Computed values

compound & symmetry & system & theory & remark & mean phonon-defect scattering rate at 1.5 THz (force-constant perturbation only) [ns⁻¹] & mean phonon-defect scattering rate at 2 THz (force-constant perturbation only) [ns⁻¹] & mean phonon-defect scattering rate at 3 THz (force-constant perturbation only) [ns⁻¹] & mean phonon-defect scattering rate at 4 THz (force-constant perturbation only) [ns⁻¹] & mean phonon-defect scattering rate at 6 THz (force-constant perturbation only) [ns⁻¹] & mean phonon-defect scattering rate at 8 THz (force-constant perturbation only) [ns⁻¹] \\
\hline
rutile tin(IV) oxide & P4_2/mnm & C_Sn defect, 1×10²⁰ cm⁻³ neutral defects, carbon relaxed off-site into a vacancy–interstitial-like configuration & HSE06 (partly with r2SCAN force constants) + T-matrix and Boltzmann transport & the same calculation in r2SCAN missed its lab check & 9.5 & 48 & 180 & 140 & 190 & 130 \\